First-principles data

Crystal  System  Theory  Remark  Result
gas-phase reaction WO(OH)3Cl + H2O → WO(OH)4 + HCl  -  r²SCAN-D4//ωB97X-D3(BJ)  the same calculation in ωB97M-V missed its lab check on activation energies; the saddle lies below the separated products  enthalpy of the singlet transition state relative to the separated reactants at 298 K -12.0 kJ mol⁻¹
zinc-blende InP  carbon incorporated on the phosphorus sublattice neighboring silicon incorporated on the indium sublattice, charge 0, atom: In with 1 C at 2.30 Å and 3 P at 2.59 to 2.63 Å, 2.3 Å from the defect  r²SCAN ΔSCF  such values missed their lab check, which had only other elements; one k-point can split like atoms by about 0.3 eV  ΔBE(In 3d) vs. defect-free bulk -0.04 eV; In 3d BE shift due to initial-state effects, relative to the perfect lattice -0.07 eV; final-state relaxation contribution to the In 3d BE shift from the perfect-lattice value 0.03 eV